Calculated properties

Calculations on the ligand transfer F* + AlCl3 → Cl* + AlFCl2, which hands Cl to a top Si atom (originally bonded to 3 N and 1 F) on Si$_{3}$N$_{4}$(0001) (beta phase) with surface concentrations of 6.0 × 10¹⁴ F/cm² and 6.0 × 10¹⁴ NH/cm² (cell area 1.50 nm²) with r²SCAN+rVV10 (remark: this method missed its lab check on barriers; a higher saddle may lie on the way; the saddle covers only part of the step; the saddle may be that of another motion) yield an E(TS) − E(adsorbed state) of 1.00 eV, a relative energy of the transition state, with the separated reactants as zero of -0.05 eV, a reverse barrier from the adsorbed products of 0.67 eV and an E$_{a}$,overall (largest rise from any state to a later one, incl. desorption) of 1.47 eV. Calculations on the etch step (*Ge)GeH3 + *Ge-H → *Ge + *Ge + GeH4(g) (GeH4 leaving, with a neighbour's H; once the site has reacted with 2 H2) on (2×1)-reconstructed Ge(100) surface with each dimer atom capped by a single H (in-plane cell area of 1.28 nm²) with HSE06-D3(BJ)//r²SCAN+rVV10 with a ωB97M-V cluster correction (remark: r2SCAN+rVV10 missed its lab check on barriers) yield a reaction barrier of 1.61 eV and an effective activation energy E$_{a}$,eff (largest rise from any state to any subsequent state, desorption included) of 1.80 eV.